oxygen vacancy complexed with nitrogen in the vicinity of the interface of amorphous Al2O3 with bixbyite-type In2O3(001), 7.3 Å from interface 1, on the bixbyite In2O3 side / HISS (remark: one site in one model; includes a wider rearrangement of the stack; the same calculation in HSE06 missed its lab check) / ε(+3/+2) relative to the valence band maximum of bixbyite In2O3 1.59 eV